According to PBEsol on r2SCAN+rVV10 geometries, a short-circuited TiN(111)/Al$_{0.67}$Sc$_{0.33}$N(0001)/TiN(111) capacitor with a wurtzite film and Ti-terminated electrodes (8 cation planes thick, ordered alloy with zigzag chains of the rarer cation, rock-salt TiN strained to fit the film, single domain, with In in place of all the outermost cations at its top interface, at the bottom electrode) (remark: the same calculation in r2SCAN+rVV10 missed its lab check; the electrode is strained by up to 5.6%; an interface reacted; includes any change in the interface's bonding) has a ferroelectric modulation of the electron barrier height (polarisation away from minus towards the electrode) of -1.02 eV.
At the r2SCAN+rVV10 level, (001)-oriented polar orthorhombic Hf$_{0.5}$Zr$_{0.5}$O$_2$ (space group Pca2_1) between short-circuited nitrogen-terminated TiN(111) electrodes (8 cation planes thick, ordered alloy, rock-salt TiN strained to fit the film, abrupt single-domain model, polarization counted from cubic fluorite, with 1/2 O added and 1/2 H added for each outermost cation at its top interface, at the top electrode) (remark: this method missed its lab check; an electrode reconstructed; includes any change in the interface's bonding) shows a ferroelectric modulation of the electron barrier height (polarisation away from minus towards the electrode) of 0.93 eV and a screening length λ$_{eff}$ of 0.067 Å.
According to RPBE on r2SCAN+rVV10 geometries, an orthorhombic (Pca2_1) Hf$_{0.5}$Zr$_{0.5}$O$_2$(001) ferroelectric capacitor with Mo(110) electrodes at zero bias (8 cation planes thick, ordered alloy, bcc Mo strained to fit the film, abrupt single-domain model, polarization counted from cubic fluorite, with 1/2 O removed and 1/2 N added for each outermost cation at its top interface, at the top electrode) (remark: the same calculation in r2SCAN+rVV10 missed its lab check; includes any change in the interface's bonding) has a ferroelectric modulation of the electron barrier height (polarisation away from minus towards the electrode) of 0.01 eV.
According to r2SCAN+rVV10, (001)-oriented polar orthorhombic HfO$_2$ (space group Pca2_1) between short-circuited titanium-terminated TiN(111) electrodes (8 cation planes thick, rock-salt TiN strained to fit the film, abrupt single-domain model, polarization counted from cubic fluorite, with 1/2 O removed for each outermost cation at its top interface, at the top electrode) (remark: this method missed its lab check; electrons in the film probably pin an interface's barrier; includes any change in the interface's bonding) has a ferroelectric modulation of the electron barrier height (polarisation away from minus towards the electrode) of 0.90 eV.
According to spin-polarized r2SCAN+rVV10 on geometries relaxed without spin, an orthorhombic (Pca2_1) Hf$_{0.5}$Zr$_{0.5}$O$_2$(111) ferroelectric capacitor with Ru(0001) electrodes at zero bias (6 cation planes thick, ordered alloy, hcp Ru strained to fit the film, abrupt single-domain model, polarization counted from cubic fluorite, with Mo in place of all the outermost cations and 1 O added for each outermost cation at its top interface, at the bottom electrode) (remark: the same calculation in r2SCAN+rVV10 missed its lab check; rough, as the potential in the film isn't linear; includes any change in the interface's bonding) has a ferroelectric modulation of the electron barrier height (polarisation away from minus towards the electrode) of -0.12 eV.
At the TASK on r2SCAN+rVV10 geometries level, an orthorhombic (Pca2_1) Hf$_{0.5}$Zr$_{0.5}$O$_2$(001) ferroelectric capacitor with W(110) electrodes at zero bias (8 cation planes thick, ordered alloy, bcc W strained to fit the film, abrupt single-domain model, polarization counted from cubic fluorite, with 1/2 O removed for each outermost cation at its top interface, at the top electrode) (remark: the same calculation in r2SCAN+rVV10 missed its lab check; includes any change in the interface's bonding) shows a ferroelectric modulation of the electron barrier height (polarisation away from minus towards the electrode) of 0.46 eV.
According to PBEsol with a finer k-mesh on r2SCAN+rVV10 geometries, a short-circuited CoSi$_2$(111)/Al$_{0.86}$B$_{0.14}$N(0001)/CoSi$_2$(111) capacitor with a wurtzite film and Si-terminated electrodes (film 8 cation layers thick, zigzag-chain ordering of the rarer cation, CaF2-type CoSi$_2$ coherently strained to the film, abrupt monodomain model) (remark: the same calculation in r2SCAN+rVV10 missed its lab check; the electrode is strained by up to 7.1%; an electrode reconstructed; includes any change in the interface's bonding) has a ferroelectric modulation of the electron barrier height (polarisation away from minus towards the electrode) of -0.24 eV.
According to TASK on r2SCAN+rVV10 geometries, a (001)-oriented polar orthorhombic Hf$_{0.5}$Zr$_{0.5}$O$_2$ film (space group Pca2_1) between two short-circuited ZrN(110) electrodes (8 cation layers, ordered alloy, rock-salt ZrN strained to match the film, abrupt interfaces, single domain, polarization referenced to cubic fluorite) (remark: the same calculation in r2SCAN+rVV10 missed its lab check; the electrode is strained by up to 6.4%; an electrode reconstructed; includes any change in the interface's bonding) has a ferroelectric modulation of the electron barrier height (polarisation away from minus towards the electrode) of 0.28 eV.